Calculated properties

transition-state theory on optB88-vdW//r2SCAN+rVV10 (no better than guessing on published processes) gives the initial uptake of tetrakis(dimethylamido)hafnium after the inhibitor 1,3-dimethylimidazol-2-ylidene (100 Pa; a full layer wherever it stays) on clean W(110) compared with amorphous HfO$_{2}$ with an OH density of 6.7 nm⁻² (precursor pressure of 10 Pa) (remark: r2SCAN+rVV10 missed its lab check on sticking probabilities; first steps on ideal surfaces, not a film's selectivity; one patch of a glass that a learned potential made; this approach missed its lab check on selectivity; uptake on W(110) is rough) a log10 of the uptake rate on W(110) over that on HfO2 (150 °C) of -18.8, a log10 of the uptake rate on W(110) over that on HfO2 (250 °C) of -17.3 and a log10 of the uptake rate on W(110) over that on HfO2 (350 °C) of -16.2.